Computed values

Formula & Symmetry & Case & Method & Remark & Result & lab value \\
\hline
C6 Si5 Sn1 & C222 & - & DFT-PBEsol & - & long-wavelength refractive index (mean over directions) 2.771 & - \\
Ge1 Si9 & I-4 & - & DFT-PBEsol & - & long-wavelength refractive index (mean over directions) 3.696 & - \\
Ca1 O2 Sr1 & R-3m & - & DFT-PBEsol & - & long-wavelength refractive index (mean over directions) 1.973; birefringence (extraordinary less ordinary index) 0.002 & - \\
Al1 Ga1 N2 & P4/mmm & - & DFT-PBEsol & - & long-wavelength refractive index (mean over directions) 2.549; birefringence (extraordinary less ordinary index) 0.004 & - \\
Al5 P4 Sb1 & I-4 & - & DFT-PBEsol & - & long-wavelength refractive index (mean over directions) 3.045 & - \\
MgAl2B2O7 & R32 & - & DFT-PBEsol & - & long-wavelength refractive index (mean over directions) 1.591; birefringence (extraordinary less ordinary index) -0.081 & - \\
O6 Sc1 Sn2 Ta1 & Amm2 & - & DFT-PBEsol & - & long-wavelength refractive index (mean over directions) 2.493 & - \\
Cs2Pb2I3Cl2Br & Amm2 & - & DFT-PBEsol & doubtful: two programs disagree under PBEsol & long-wavelength refractive index (mean over directions) 2.265 & - \\
zinc-blende AlP & F-43m & +1.5% biaxial strain in the (111) plane & DFT-PBEsol & - & long-wavelength refractive index (mean over directions) 2.891; birefringence (extraordinary less ordinary index) -0.026 & unstrained AlP (zincblende, F-43m): refractive index = 3 (at 500 nm) \\
Al2 Ga1 In1 O6 & R-3 & - & DFT-PBEsol & - & long-wavelength refractive index (mean over directions) 1.941; birefringence (extraordinary less ordinary index) -0.048 & - \\
S2 Te1 Y2 & P-3m1 & - & DFT-PBEsol & - & long-wavelength refractive index (mean over directions) 2.871 & - \\
Cu2 Li2 S4 Ti1 & I-42m & - & DFT-PBEsol & - & long-wavelength refractive index (mean over directions) 2.457 & - \\